First-principles data

When the second intermediate in the aqueous oxidation of the Ge-Si bond of GeH2(SiH3)-SiH3 (a cluster model of SiGe) by HO2⁻ (4 further explicit waters, etchant at 1 mol/L, multistep oxidation; at this point: with the bond broken and nothing in its place) is calculated with B3LYP-D4/C-PCM, the Ge–Si(leaving group) distance is 4.131 angstrom.
When the second intermediate in the aqueous oxidation of the Ge-Si bond of Ge(OH)F2-SiH3 (a cluster model of SiGe) by peracetic acid (3 further explicit waters, etchant at 1 mol/L, multistep oxidation; at this point: with the bond broken and nothing in its place) is calculated with B3LYP-D4/C-PCM, the Ge–Si(leaving group) distance is 4.129 angstrom.
When the second transition state in the aqueous oxidation of the Ge-Si bond of GeH2-Si on an edge of a ten-atom cage cut from silicon and capped with H, as on a (100) face, with Si elsewhere (a cluster model of SiGe) by H2O2 (3 further explicit waters, etchant at 1 mol/L, multistep oxidation; at this point: Ge-O forms, Ge-Si breaks, O-O breaks and H transfer) is calculated with B3LYP-D4/C-PCM, the Ge–Si(leaving group) distance is 2.514 angstrom, the imaginary frequency (absolute value) is 450 cm^-1, the Ge···O distance for the bond being formed is 2.554 angstrom and the bond angle between the attacking and departing groups is 41 deg.
We ran B3LYP-D4/C-PCM on Int2 of Ge-Si bond oxidation by H2O2(aq) in Ge(SiH3)(OH)2-SiH3, a cluster model of SiGe (6 further explicit waters, etchant at 1 mol/L, multistep oxidation; at this point: with the bond whole) and found that its Ge–Si(leaving group) distance is 2.965 angstrom.
We ran B3LYP-D4/C-PCM on the third intermediate in the aqueous oxidation of the Ge-Si bond of Ge(OH)3-SiH3 (a cluster model of SiGe) by H2O2 with HCl (3 further explicit waters, etchant at 1 mol/L, its parts already together, multistep oxidation; at this point: with the bond broken and nothing in its place) and found that its Ge–Si(leaving group) distance is 5.571 angstrom.
We ran B3LYP-D4/C-PCM on TS1 (Ge(SiH3)(OH)2-SiH3 + HF, Ge–Si cleavage, SiGe cluster model, aq.) (6 further explicit waters, etchant at 1 mol/L, associative path; at this point: Ge-F forms) and found that its Ge–Si(leaving group) distance is 2.393 angstrom, its imaginary frequency (absolute value) is 54 cm^-1, its Ge···F distance for the bond being formed is 2.643 angstrom and its bond angle between the attacking and departing groups is 76 deg.